Calculated properties

| Formula | Symmetry | Functional | Computed absorption onset relative to the band gap [eV] | Optical absorption edge at 10 μm⁻¹ (direct transitions only) [eV] | Direct optical absorption coefficient α at λ = 589 nm [per μm] | Ideal solar conversion efficiency of a 0.5 micron thick PV cell without phonon-assisted absorption [%] |
|---|---|---|---|---|---|---|
| orthorhombic BaMg2MnTe4 | No. 63 | r2SCAN+rVV10 shifted to the HSE06 gap | 0.34 | 2.60 | 0.90 | 18.3 |
| triclinic CaAl2B28 | No. 1 | r2SCAN shifted to the HSE06 gap | 0.49 | 3.33 | 4.2 | 20.1 |